DFT results

Q: What does optB86b-vdW give for Cd$_{3}$PbSe$_{4}$ (space group #6)?
A: The calculated max. energy gap near E$_{F}$ is 0.594 eV and the calculated energy gap between occupied and unoccupied states is 0.594 eV.

Q: What does r2SCAN+rVV10 give for MoZrSeTe$_{3}$ (space group #156)?
A: The a-axis length is 3.678 Å and the c-axis lattice parameter is 13.84 Å.

Q: What does DFT (PBEsol) give for Au$_{2}$Ti (space group #129)?
A: The calculated bandgap energy is 0.00 eV.

Q: What does HSE06 hybrid DFT give for a neutral Sn vacancy in Pd5Sn (space group R32) (24-atom cell, Sn-rich) (remark: doubtful: it includes the strain energy of another functional's geometry)?
A: The ΔE$_{f}$ is 4.16 eV.